[DFT-PBEsol] Cu5As [Cmmm, no. 65]: electronic density of states near the Fermi level (within about 0.2 eV) = 0.316 states/eV per atom, G_VRH = 46.13 GPa, isotropic Young's modulus in the Voigt–Reuss–Hill (VRH) scheme = 125.6 GPa, isotropic Poisson ratio (VRH) = 0.361, polycrystalline longitudinal sound velocity = 4.860 km s⁻¹, shear sound speed (polycrystalline) = 2.266 km s⁻¹
[PET-OMat-S+D3(BJ) (machine-learned potential)] CuGa3As2Te2 [P-4m2, no. 115], -0.5% (110) biaxial strain (remark: without LO-TO splitting): highest Γ-point phonon frequency = 257 1/cm
[MACE-MPA-0 (machine-learned potential)] PbCdSnTe3 [Imm2, no. 44]: lowest optical phonon frequency at Γ (imaginary shown as negative) = -31.31 1/cm
[PET-OMAD-S (machine-learned potential)] SrMg5As4 [P-3m1, no. 164]: C44 = 30.83 GPa, isotropic Poisson ratio (VRH) = 0.268, polycrystalline longitudinal sound velocity = 4.881 km s⁻¹, shear sound speed (polycrystalline) = 2.748 km s⁻¹, Debye temperature derived from elastic moduli = 321.2 K